Calculated properties

Calculations on Sn-doped InGaZnO4 (R3m, 25% of Ga sites substituted, 3.1×10²¹ cm⁻³) (crystalline, Ga and Zn in distinct layers, ordered neutral dopants, lattice constants fixed at pristine r2SCAN values, SOC neglected) with HSE06 on r²SCAN geometries (remark: this method missed its lab check) yield an optical effective mass of the conduction electrons of 0.638 mₑ and an intraband plasma frequency of 2.58 eV. With PBE0-D3(BJ)/SMD//B3LYP-D4, we obtain for the aqueous reaction HF + H10O7Si5 (SMILES O[Si]1(O)O[SiH2]O[SiH2]O[SiH2]O[SiH2]O1) → SiF(OH)2(OSiH2OSiH2OSiH2OSiH2OH) (undissociated solutes at 1 mol L⁻¹ in pure water, no explicit solvent molecules) (remark: checked against only a few measurements; the continuum hydrates HF too weakly) a ΔG of reaction (25 °C) of -8.6 kJ mol⁻¹. Calculations on the reaction SiH3* + H* → SiH2* + H2(g) (elimination from an adsorbed fragment; the group's H leaves with the other site's H, and its Si atom bonds to that site) at neighbouring atoms of two dimers in one row (Si-SiH3 and Si-H) on Si(001)-(2×1) with all other surface sites capped by H (lateral cell area of 2.36 nm²) with transition-state theory on ωB97M-V//r²SCAN+rVV10 with a CCSD(T) cluster correction (remark: not checked against measurements) yield a common logarithm of the reaction rate constant over the barrier (s⁻¹) at T = 400 °C of -13.2, a common logarithm of the reaction rate constant over the barrier (s⁻¹) at T = 600 °C of -7.3, a common logarithm of the reaction rate constant over the barrier (s⁻¹) at T = 800 °C of -3.5 and a common logarithm of the reaction rate constant over the barrier (s⁻¹) at T = 1000 °C of -1.0. With ωB97X-D3(BJ), we obtain for the encounter complex of Zn(C2H5)2 and CH3CH(CH3)OH in the gas-phase protolysis yielding Zn(CH3CH(CH3)O)(C2H5) and C2H6 (spin singlet) a H–C distance (bond formed in the reaction) of 3.02 Å and a Mayer bond order of the H–C bond formed in the reaction of 0.00. Calculations on a Zn atom (bonded to 4 O; 3.50 Å from the defect) at an O vacancy holding one H (charge -1; as H on metal; the missing O was bonded to 1 In and 2 Zn; nearest metals Zn at 1.9 Å, Zn at 1.9 Å, In at 2.5 Å, Zn at 3.0 Å and Ga at 3.1 Å) in a-InGaZnO (In:Ga:Zn = 1:1:4) with r²SCAN (remark: such values missed their lab check; a learned potential made the glass; metals trap two of the electrons, and in HSE06 such forms are almost never as stable as charge +1; includes a lasting rearrangement of the glass) yield a ⁶⁷Zn quadrupolar coupling constant C_Q of 23.4 MHz and a quadrupolar asymmetry of 0.36. With r²SCAN+rVV10, we obtain for Sb/h-BN free-standing monolayer with a pentagon-heptagon grain boundary, tilt angle 21.8°, homoelemental B-B bonds (one Sb atom) (adsorbed from below) (remark: this method missed its lab check) a z coordinate relative to the sheet's mid-plane of -2.47 Å. With HSE06 on r²SCAN+rVV10 geometries, we obtain for a (001) superlattice of rutile TiO2 and SnO2 (7 and 1 cation planes in turn, stress-free) (remark: not checked against measurements) an energy with respect to 0.875 rutile TiO2 + 0.125 rutile SnO2 of 34.3 meV per formula unit. With DD-r²SCAN, we obtain for the point defect Rh(Ga) in InGaZnO4 in P2/m, no. 10 (no cation disorder, net spin moment per supercell 0 μB in charge state +2 and 1 μB in charge state +1) a ΔQ (+2/+1) of 2.60 amu^½ Å and a largest shift in atomic position between the relaxed +2 and +1 charge states of 0.17 Å.